Calculated properties

- YAlGe (I4/mmm), Ga substituting for Al, 1 in 10: optB88-vdW density of electronic states g(E) within roughly 0.4 eV on either side of the Fermi level 0.433 states/eV per atom